Crystal	Space group	System	Method	Bulk modulus [GPa]	expt.
AlB2-type HfB₂	-	-	GGA-PBEsol	262	bulk modulus = 222 GPa
OsSnO	Pmn21	-	GGA-PBEsol	75	-
NiHfSi₄	#166	-	PET-OMat-S (machine-learned potential)	132	-
AlFeLa₂O₆	#123	-	PET-OMat-S (machine-learned potential)	128	-
GaIn₂P₃	#156	-	GGA-PBEsol	71	-
TiAl₂PbO₆	#123	-	MACE-MPA-0 (machine-learned potential)	169	-
ordered Zr₀.₂₅Ti₀.₇₅Si	#6	-	PET-MAD-S 1.6 (machine-learned potential)	136	-
Hf₂LaNaO₆	#123	-	SevenNet-0 (machine-learned potential)	171	-
Ti₂CrN₃	#164	-	MACE-MPA-0 (machine-learned potential)	244	-
fcc Ir	Fm-3m	-	GGA-PBEsol	385	bulk modulus = 371 GPa (polycrystal, 298 K)
alpha-Ge	-	-	r²SCAN	73	bulk modulus = 75 GPa (4-coordinated)
ScFeO₃	#155	on the lattice of FeGaO3	GGA-PBEsol	249	-
zinc-blende HfC	F-43m	-	GGA-PBE	159	HfC (Fm-3m): bulk modulus = 241 GPa (298 K)
AlCo₂Nb	#123	-	GGA-PBE	193	-
TlMoCs₂F₆	#225	-	GGA-PBE	31	-
Ni₁₂PdCoMn₂	#139	-	PET-OMat-S (machine-learned potential)	182	-